| formula | space group | method | occupation n_3d per Ni atom | centre of gravity of the occupied Ni 3d states with respect to the Fermi energy [eV] | occupation n_4d per Pd atom | centre of gravity of the occupied Pd 4d states with respect to the Fermi energy [eV] | occupation n_3d per Cu atom | centre of gravity of the occupied Cu 3d states with respect to the Fermi energy [eV] |
|---|---|---|---|---|---|---|---|---|
| Cu3PdNi4 | P2/c | r2SCAN | 8.8 | -1.99 | 9.4 | -3.47 | 9.8 | -2.86 |